{"compound": "the gas-phase dissociation AsHPh → AsPh + H", "method": "B2GP-PLYP-D3(BJ)//ωB97X-D3(BJ)", "remark": "not checked against measurements", "bond dissociation energy (BDE) at 0 K [eV]": 2.81}
{"compound": "gas-phase dissociation Al(iPr)Cl2 → AlCl2 + iPr", "method": "r²SCAN-D4//ωB97X-D3(BJ)", "remark": "not checked against measurements", "bond dissociation energy (BDE) at 0 K [eV]": 2.78}
{"compound": "gas-phase dissociation MgCl(NMe2) → Mg(NMe2) + Cl", "method": "r²SCAN-D4//ωB97X-D3(BJ)", "remark": "not checked against measurements", "bond dissociation energy (BDE) at 0 K [eV]": 4.74}
{"compound": "the gas-phase dissociation MoH2Cl4 → MoH2Cl3 + Cl", "method": "PBE0-D3(BJ)//ωB97X-D3(BJ)", "remark": "not checked against measurements; the neutral has a lower form", "bond dissociation energy (BDE) at 0 K [eV]": 1.92}
{"compound": "gas-phase dissociation Zr(OtBu)4 → Zr(OtBu)3 + OtBu", "method": "B2GP-PLYP-D3(BJ)//ωB97X-D3(BJ)", "remark": "not checked against measurements", "bond dissociation energy (BDE) at 0 K [eV]": 5.16}
{"compound": "gas-phase dissociation CuCp(CO) → CuCp + CO", "method": "ωB97M-V//ωB97X-D3(BJ)", "remark": "not checked against measurements; far from the other functionals", "bond dissociation energy (BDE) at 0 K [eV]": 1.76}
{"compound": "the gas-phase dissociation AlH2(CF3) → AlH(CF3) + H", "method": "ωB97M-V//ωB97X-D3(BJ)", "remark": "not checked against measurements", "bond dissociation energy (BDE) at 0 K [eV]": 3.63}
{"compound": "gas-phase Hf(SH)2 fragmentation yielding Hf(SH) and SH", "method": "PBE0-D3(BJ)//ωB97X-D3(BJ)", "remark": "not checked against measurements", "bond dissociation energy (BDE) at 0 K [eV]": 4.09}